Calculated properties

- a free-standing (111) film of 5 cation layers cut from polar orthorhombic (Pca21) HfO2, polar axis c, in-plane lattice relaxed, with areas as cut, bare: one-shot HSE06 on r2SCAN+rVV10 orbitals and geometries (remark: not checked against measurements) bulk energy difference ΔE, parent phase minus monoclinic (P21/c) phase 71.9 meV per cation